compound, case, theory, remark, result
surface-bound PF₃ on the (100) facet of rhodium, 1.16 nm² cell, rev-vdW-DF2, -, integral adsorption energy per adsorbate at 0.9 nm⁻² (negative if bound) -1.85 eV; integral adsorption energy per adsorbate at 1.7 nm⁻² (negative if bound) -1.86 eV; integral adsorption energy per adsorbate at 2.6 nm⁻² (negative if bound) -1.87 eV; integral adsorption energy per adsorbate at 3.4 nm⁻² (negative if bound) -1.87 eV; integral adsorption energy per adsorbate at 4.3 nm⁻² (negative if bound) -1.87 eV; integral adsorption energy per adsorbate at 5.2 nm⁻² (negative if bound) -1.74 eV
surface-bound NO on the (100) facet of iridium, 1.19 nm² cell, rev-vdW-DF2, "a forced packing, past saturation", integral adsorption energy per adsorbate at 14.3 nm⁻² (negative if bound) -1.99 eV; integral adsorption energy per adsorbate at 15.1 nm⁻² (negative if bound) -1.75 eV